PBEsol gives MnV2Co6Ge3 [Immm] a volume per atom of 11.5 Å^3/atom.
PET-MAD-S 1.6 (machine-learned potential) predicts that AgMgSn [#216] has a volume per atom of 22.7 Å^3/atom.
r2SCAN predicts that Cu4Ge5Si3Sr4 [#8] has a volume per atom of 20.1 Å^3/atom.
PBEsol predicts that Ba2AuN [R3m] has a volume per atom of 26.7 Å^3/atom.
r2SCAN gives Co2Al [I4/mcm] a volume per atom of 12.1 Å^3/atom.
HSE06 predicts that AsBa4P3Ru4 [#107] has a volume per atom of 27.6 Å^3/atom.
PBEsol predicts that Cu2Pd [#139] has a volume per atom of 12.4 Å^3/atom.
HSE06 predicts that Bi2CsK2LiRb2 [#166] has a volume per atom of 43.1 Å^3/atom.
MACE-MPA-0 (machine-learned potential) predicts that Fe2NbV5 [#139] has a volume per atom of 13.5 Å^3/atom.
PBEsol+U predicts that SnPbTi2O6 [I4mm] (remark: doubtful: it relaxed to a cell whose proportions differ from the given one's by over 8%) has a volume per atom of 12.8 Å^3/atom.
r2SCAN predicts that GeLaORh [#129] has a volume per atom of 18.5 Å^3/atom.
r2SCAN predicts that CrMn5Ti6 [#65] (remark: doubtful) has a volume per atom of 14.1 Å^3/atom.